PBE gives ordered Ga0.5Al0.5N in P3m1 (+1.5% biaxial strain in the (0001) plane) a lattice parameter a of 3.221 angstrom, a c of 15.29 angstrom, a crystal density of 4.523 g/cm³, an average nearest-neighbor distance of 1.936 angstrom, a min. Al–1NN distance of 1.909 angstrom and a maximum first-shell Al–neighbour separation r_max of 1.943 angstrom.
PBEsol predicts that In2AlP2Sb in Imm2 has a lattice parameter a of 4.187 angstrom, a lattice parameter b of 4.227 angstrom, a c of 17.84 angstrom, a crystal density of 4.631 g/cm³, an average nearest-neighbor distance of 2.524 angstrom and a min. Al–1NN distance of 2.433 angstrom.
PBE+D3(BJ) gives 2H-PbI2 (-2.4% biaxial strain in the (0001) plane) a lattice parameter a of 4.449 angstrom, a c of 7.137 angstrom, a crystal density of 6.257 g/cm³, an average nearest-neighbor distance of 3.225 angstrom, a min. I–1NN distance of 3.225 angstrom and a maximum first-shell I–neighbour separation r_max of 3.225 angstrom. Measurements on unstrained PbI2 (2H, P-3m1) find a density of 6.16 g/cm³. Measurements on unstrained PbI2 (CdI2 type, P-3m1) find a = 4.555, c = 6.977 Å (298 K).
PBE predicts that NbW2Mo2 in Fmmm (+1% uniaxial strain along [100]) has a lattice parameter a of 3.224 angstrom, a lattice parameter b of 4.506 angstrom, a c of 22.60 angstrom, a crystal density of 13.20 g/cm³, an average nearest-neighbor distance of 2.745 angstrom and a min. W–1NN distance of 2.739 angstrom.
PBE predicts that YScF6 in P-3m1 has a lattice parameter a of 3.873 angstrom, a c of 8.433 angstrom, a crystal density of 3.756 g/cm³ and an average nearest-neighbor distance of 2.173 angstrom.
r2SCAN predicts that YLuRu6C4 in P6/mmm (+0.75% biaxial strain in the (0001) plane) has a lattice parameter a of 5.489 angstrom, a c of 5.785 angstrom, a crystal density of 10.10 g/cm³, an average nearest-neighbor distance of 2.266 angstrom, a min. Ru–1NN distance of 2.138 angstrom and a maximum first-shell Ru–neighbour separation r_max of 2.153 angstrom.
PBE gives MnFePtNi in Pmm2 (+3% biaxial strain in the (010) plane) (remark: doubtful) a lattice parameter a of 2.807 angstrom, a lattice parameter b of 3.455 angstrom, a c of 5.558 angstrom, a crystal density of 11.23 g/cm³, an average nearest-neighbor distance of 2.599 angstrom and a min. Ni–1NN distance of 2.567 angstrom.
PBEsol gives Mo in Im-3m (+1.2% uniaxial strain along [111]) a lattice parameter a of 3.132 angstrom, a crystal density of 10.37 g/cm³, an average nearest-neighbor distance of 2.703 angstrom, a min. Mo–1NN distance of 2.703 angstrom, a maximum first-shell Mo–neighbour separation r_max of 2.741 angstrom and an average Poisson strain of -0.388 %. In experiments on unstrained Mo (bcc, Im-3m), a = 3.142 Å (X-ray diffraction) and the density is 10.2 g/cm³ (298 K).
PBE gives TiMoSi4 in Amm2 (+1% biaxial strain in the (001) plane) a lattice parameter a of 3.599 angstrom, a lattice parameter b of 3.520 angstrom, a c of 13.60 angstrom, a crystal density of 4.937 g/cm³, an average nearest-neighbor distance of 2.515 angstrom and a min. Mo–1NN distance of 2.617 angstrom.
PBEsol gives Zr3CN in R-3 (-2% biaxial strain in the (0001) plane) a lattice parameter a of 5.538 angstrom, a c of 16.02 angstrom, a crystal density of 7.015 g/cm³, an average nearest-neighbor distance of 2.250 angstrom, a min. C–1NN distance of 2.257 angstrom and a maximum first-shell C–neighbour separation r_max of 2.295 angstrom.
PBE gives t-ZrO2 (+1.5% biaxial strain in the (110) plane) a lattice parameter a of 3.639 angstrom, a c of 5.360 angstrom, a crystal density of 5.767 g/cm³, an average nearest-neighbor distance of 2.079 angstrom, a min. O–1NN distance of 2.079 angstrom and a maximum first-shell O–neighbour separation r_max of 2.079 angstrom. Measurements on unstrained ZrO2 (tetragonal, P42/nmc) find a = 5.11 Å (face-centred fluorite-type cell) and a density of 6.1 g/cm³ (high-temperature form).
PBEsol gives Cu2CdSiSe4 in I-4 (-1.2% biaxial strain in the (001) plane) a lattice parameter a of 5.542 angstrom, a c of 11.41 angstrom, a crystal density of 5.526 g/cm³, an average nearest-neighbor distance of 2.374 angstrom, a min. Cd–1NN distance of 2.604 angstrom and a maximum first-shell Cd–neighbour separation r_max of 2.604 angstrom.
LDA predicts that Y6ScInN8 in C2/m (-2.4% uniaxial strain along [001]) has a lattice parameter a of 22.01 angstrom, a lattice parameter b of 3.388 angstrom, a c of 5.703 angstrom, a crystal density of 6.315 g/cm³, an average nearest-neighbor distance of 2.333 angstrom and a min. N–1NN distance of 2.263 angstrom.
r2SCAN predicts that a 2D sheet of ordered W0.5Mo0.5Te2 has a lattice parameter a of 3.498 angstrom, a lattice parameter b of 6.325 angstrom, an average nearest-neighbor distance of 2.743 angstrom and a thickness between the outermost atoms of 4.121 angstrom.
PBEsol gives MgZnPI in P3m1 (-0.8% biaxial strain in the (0001) plane) a lattice parameter a of 4.241 angstrom, a c of 7.058 angstrom, a crystal density of 3.740 g/cm³, an average nearest-neighbor distance of 2.434 angstrom, a min. Zn–1NN distance of 2.222 angstrom and a maximum first-shell Zn–neighbour separation r_max of 2.222 angstrom.
PBE predicts that low quartz (SiO2) has a lattice parameter a of 5.023 angstrom, a c of 5.511 angstrom, a crystal density of 2.486 g/cm³ and an average nearest-neighbor distance of 1.625 angstrom. In the lab, SiO2 (P3121) shows a = 4.9, c = 5.39 Å (quartz) and a density of 2.648 g/cm³ (quartz, single crystal, 298 K).